Computed values

the dissociation step *Al(CH₃)₃Br → *Al(CH₃)₂Br + *CH₃ on the (321) facet of Mo was studied in RPBE//rev-vdW-DF2 (remark: the saddle is mainly another motion than the bond's breaking), where its activation barrier from the adsorbed reactant equals 0.22 eV.
*CCHCHCHCCHC → *CCHCCHCHCC + *H over Ru(10-11) was studied in rev-vdW-DF2 (remark: this method missed its lab check), where its activation barrier from the adsorbed reactant equals 0.89 eV.
Within rev-vdW-DF2, the elementary reaction Rh(acac)3(ads) → Rh(acac)2(ads) + acac(ads) on the Rh(111) surface (acac: acetylacetonate) (remark: this method missed its lab check; only an estimate, as no saddle converged) is found to have an activation barrier from the adsorbed reactant of 0.82 eV and an energy of the transition state relative to the gas-phase reactant of -1.62 eV.